Simulation summary

bilayer of GaSe-type GaInS2 (S-In-Ga-S from the bottom) on SnSe2 in AbC AccA stacking, site order bottom to top, uppercase = anion, coherently strained layers by optB86b-vdW (remark: not checked against measurements) -> electrostatic potential difference (vacuum above minus vacuum below) 281.7 mV, interlayer shear phonon frequency with the layers treated as rigid 14.4 1/cm, layer-breathing mode (LBM) frequency for rigid layers 27.7 1/cm
AP-stacked CdCl2-on-SnSe2 bilayer in the AbC CbA registry, site order bottom to top, uppercase = anion, coherently strained layers by optB86b-vdW (remark: not checked against measurements) -> electrostatic potential difference (vacuum above minus vacuum below) 47.6 mV
a bilayer of GaSe-type Ga2SeTe (Se-Ga-Ga-Te from the bottom) on ZrSe2 in AbC AbbA stacking, sites lettered from the bottom, anions in capitals, strained to a common lattice by HSE06-D3(BJ) on r²SCAN+rVV10 geometries (remark: not checked against measurements) -> electrostatic potential difference (vacuum above minus vacuum below) 331.1 mV
bilayer of GaSe-type GaInSe2 (Se-Ga-In-Se from the bottom) on ZrSe2 midway between AbC AccA and AbC BaaB stacking, site order bottom to top, uppercase = anion, coherently strained layers by rev-vdW-DF2 (remark: not checked against measurements) -> electrostatic potential difference (vacuum above minus vacuum below) -210.6 mV
monolayer AlSe (GaSe type) on monolayer PtSe2, parallel-stacked, AbC AbbA, site order bottom to top, uppercase = anion, coherently strained layers by HSE06-D3(BJ) on r²SCAN+rVV10 geometries (remark: not checked against measurements) -> electrostatic potential difference (vacuum above minus vacuum below) 187.7 mV
bilayer of GaSe-type Ga2SSe (S-Ga-Ga-Se from the bottom) on H-MoTe2 midway between AbA BaaB and AbA CbbC stacking, site order bottom to top, uppercase = anion, coherently strained layers by HSE06-D3(BJ) on r²SCAN+rVV10 geometries (remark: not checked against measurements) -> electrostatic potential difference (vacuum above minus vacuum below) 247.6 mV
a bilayer of MoSSe (S-Mo-Se from the bottom) on MoSSe (Se-Mo-S from the bottom) in AbA BcB stacking, at +4% biaxial strain, sites lettered from the bottom, anions in capitals by optB86b-vdW (remark: not checked against measurements) -> electrostatic potential difference (vacuum above minus vacuum below) -81.5 mV, interlayer shear phonon frequency with the layers treated as rigid 20.5 1/cm, layer-breathing mode (LBM) frequency for rigid layers 34.4 1/cm, energy difference between the two topmost valence bands at K 85 meV, difference in mean electrostatic potential at the atomic sites (upper layer minus lower) -80.6 mV
bilayer of H-WSTe (Te-W-S from the bottom) on H-WSTe (S-W-Te from the bottom) in AbA BcB stacking, site letters run upward through the stack, cations lowercase and anions uppercase by HSE06-D3(BJ) on r²SCAN+rVV10 geometries (remark: not checked against measurements) -> electrostatic potential difference (vacuum above minus vacuum below) -16.8 mV
bilayer of GaSe-type GaInTe2 (Te-Ga-In-Te from the bottom) midway between AbbA BccB and AbbA CaaC stacking, site letters run upward through the stack, cations lowercase and anions uppercase by optB86b-vdW (remark: not checked against measurements) -> electrostatic potential difference (vacuum above minus vacuum below) -184.6 mV
ZrSSe-GaSe heterobilayer in AbbA CbA stacking with ZrSSe uppermost, its S atoms at the interface, Zr in the middle and Se outermost, site order bottom to top, uppercase = anion, coherently strained layers by HSE06-D3(BJ) on r²SCAN+rVV10 geometries (remark: not checked against measurements) -> electrostatic potential difference (vacuum above minus vacuum below) -65.5 mV
GaSe-type In2SeTe bilayer in AbbA BccB stacking with the layers facing each other through their Te planes, each layer Te-In-In-Se from the interface outward, site letters run upward through the stack, cations lowercase and anions uppercase by optB86b-vdW (remark: not checked against measurements) -> electrostatic potential difference (vacuum above minus vacuum below) -37.6 mV, interlayer shear phonon frequency with the layers treated as rigid 12.4 1/cm, layer-breathing mode (LBM) frequency for rigid layers 21.3 1/cm, difference in mean electrostatic potential at the atomic sites (upper layer minus lower) -37.5 mV
a bilayer of boron phosphide on WSSe (Se-W-S from the bottom) in AbA Bc stacking, sites lettered from the bottom, anions in capitals, strained to a common lattice by rev-vdW-DF2 (remark: not checked against measurements) -> electrostatic potential difference (vacuum above minus vacuum below) -545.1 mV, interlayer shear phonon frequency with the layers treated as rigid 28.6 1/cm, layer-breathing mode (LBM) frequency for rigid layers 57.2 1/cm
a bilayer of ZrSSe (Se-Zr-S from the bottom) on HfSe2 midway between AbC AbC and AbC BcA stacking, sites lettered from the bottom, anions in capitals, strained to a common lattice by optB86b-vdW (remark: not checked against measurements) -> electrostatic potential difference (vacuum above minus vacuum below) 1.1 mV
bilayer of SnSSe (S-Sn-Se from the bottom) in AbC BaC stacking, site letters run upward through the stack, cations lowercase and anions uppercase by rev-vdW-DF2 (remark: not checked against measurements) -> electrostatic potential difference (vacuum above minus vacuum below) 499.1 mV, interlayer shear phonon frequency with the layers treated as rigid 20.8 1/cm, layer-breathing mode (LBM) frequency for rigid layers 29.5 1/cm
CdI2-structured CaCl2 homobilayer in antiparallel AbC AcB stacking, site letters run upward through the stack, cations lowercase and anions uppercase by r²SCAN+rVV10 (remark: not checked against measurements) -> electrostatic potential difference (vacuum above minus vacuum below) -70.4 mV, difference in mean electrostatic potential at the atomic sites (upper layer minus lower) -67.3 mV, bottom-to-top interlayer electron transfer Δn 1.14 ×10¹² cm⁻²
a bilayer of SnSSe (Se-Sn-S from the bottom) on SnS2 in AbC AcB stacking, sites lettered from the bottom, anions in capitals, strained to a common lattice by rev-vdW-DF2 (remark: not checked against measurements) -> electrostatic potential difference (vacuum above minus vacuum below) -203.7 mV, interlayer shear phonon frequency with the layers treated as rigid 20.2 1/cm, layer-breathing mode (LBM) frequency for rigid layers 30.3 1/cm
vertically stacked bilayer of HfSSe over ZrS2 (HfSSe ordered Se-Hf-S from below) in AbC BcA stacking, site order bottom to top, uppercase = anion, coherently strained layers by HSE06-D3(BJ) on r²SCAN+rVV10 geometries (remark: not checked against measurements) -> electrostatic potential difference (vacuum above minus vacuum below) 67.2 mV
a bilayer of BiTeI (I-Bi-Te from the bottom) on BiTeI (Te-Bi-I from the bottom) in AbC AcB stacking, sites lettered from the bottom, anions in capitals by rev-vdW-DF2 (remark: not checked against measurements) -> electrostatic potential difference (vacuum above minus vacuum below) 6.1 mV, interlayer shear phonon frequency with the layers treated as rigid 10.4 1/cm, layer-breathing mode (LBM) frequency for rigid layers 20.9 1/cm, difference in mean electrostatic potential at the atomic sites (upper layer minus lower) 6.0 mV
a 6-layer stack of BN in Ab Bc Ab Bc Ca Ab stacking, sites lettered from the bottom, anions in capitals by HSE06-D3(BJ) on r²SCAN+rVV10 geometries (remark: not checked against measurements) -> electrostatic potential difference (vacuum above minus vacuum below) 345.7 mV, out-of-plane 2D polarization (positive upward) 3.061 pC/m
a bilayer of GaSe-type Ga2SSe (Se-Ga-Ga-S from the bottom) on HfS2 in AbC AccA stacking, sites lettered from the bottom, anions in capitals, strained to a common lattice by optB86b-vdW (remark: not checked against measurements) -> electrostatic potential difference (vacuum above minus vacuum below) -198.2 mV, interlayer shear phonon frequency with the layers treated as rigid 14.9 1/cm, layer-breathing mode (LBM) frequency for rigid layers 30.2 1/cm
antiparallel ZnBr2/PtSe2 heterobilayer (CdI2-type ZnBr2 on top) in AbC BaC stacking, site order bottom to top, uppercase = anion, coherently strained layers by HSE06-D3(BJ) on r²SCAN+rVV10 geometries (remark: not checked against measurements) -> electrostatic potential difference (vacuum above minus vacuum below) 117.9 mV
a parallel bilayer of CdI2-type ZnBr2 on ZrSe2 in AbC CaB stacking, sites lettered from the bottom, anions in capitals, strained to a common lattice by HSE06-D3(BJ) on r²SCAN+rVV10 geometries (remark: not checked against measurements) -> electrostatic potential difference (vacuum above minus vacuum below) 84.7 mV
HfSSe(Se-Hf-S)/HfS2, halfway between AbC AcB and AbC BaC, HfSSe on top and its atoms listed from the bottom, site order bottom to top, uppercase = anion, coherently strained layers by optB86b-vdW (remark: not checked against measurements) -> electrostatic potential difference (vacuum above minus vacuum below) 0.9 mV
bilayer of PtSSe (Se-Pt-S from the bottom) on H-MoTe2 in AbA BaC stacking, site order bottom to top, uppercase = anion, coherently strained layers by HSE06-D3(BJ) on r²SCAN+rVV10 geometries (remark: not checked against measurements) -> electrostatic potential difference (vacuum above minus vacuum below) -845.5 mV
an antiparallel bilayer of Bi2Te3 in AbCaB CbAcB stacking, sites lettered from the bottom, anions in capitals by r²SCAN+rVV10 (remark: not checked against measurements) -> electrostatic potential difference (vacuum above minus vacuum below) 46.4 mV, difference in mean electrostatic potential at the atomic sites (upper layer minus lower) 45.4 mV, bottom-to-top interlayer electron transfer Δn -1.54 ×10¹² cm⁻²
heterobilayer of ZrSSe over ZrSe2, stacked AbC BaC, with atomic planes Se, Zr, S from the bottom up in the upper layer, site order bottom to top, uppercase = anion, coherently strained layers by rev-vdW-DF2 (remark: not checked against measurements) -> electrostatic potential difference (vacuum above minus vacuum below) -45.3 mV, interlayer shear phonon frequency with the layers treated as rigid 14.4 1/cm, layer-breathing mode (LBM) frequency for rigid layers 33.8 1/cm
ZrSSe(S-Zr-Se)/PtSe2, halfway between AbC AcB and AbC BaC, ZrSSe on top and its atoms listed from the bottom, site order bottom to top, uppercase = anion, coherently strained layers by HSE06-D3(BJ) on r²SCAN+rVV10 geometries (remark: not checked against measurements) -> electrostatic potential difference (vacuum above minus vacuum below) -9.4 mV
SnSSe (S-Sn-Se from the bottom) on PtSe2 bilayer in AbC AbC stacking, site order bottom to top, uppercase = anion, coherently strained layers by HSE06-D3(BJ) on r²SCAN+rVV10 geometries (remark: not checked against measurements) -> electrostatic potential difference (vacuum above minus vacuum below) 372.5 mV
bilayer of α-In2Se3-type Al2Te3 (fourfold side down) in AbBcA AcCbA stacking, site letters run upward through the stack, cations lowercase and anions uppercase by HSE06-D3(BJ) on r²SCAN+rVV10 geometries (remark: not checked against measurements; rough, as the gap is nearly or fully closed) -> electrostatic potential difference (vacuum above minus vacuum below) -2832.2 mV
bilayer of WSiGeN4 (N-Si-N-W-N-Ge-N from the bottom) on WSi2N4 in AbBcBbA BcCaCcB stacking, site order bottom to top, uppercase = anion, coherently strained layers by HSE06-D3(BJ) on r²SCAN+rVV10 geometries (remark: not checked against measurements) -> electrostatic potential difference (vacuum above minus vacuum below) -419.6 mV
a parallel bilayer of GaSe-type AlSe on SnS2 in AbC AbbA stacking, sites lettered from the bottom, anions in capitals, strained to a common lattice by HSE06-D3(BJ) on r²SCAN+rVV10 geometries (remark: not checked against measurements) -> electrostatic potential difference (vacuum above minus vacuum below) 58.3 mV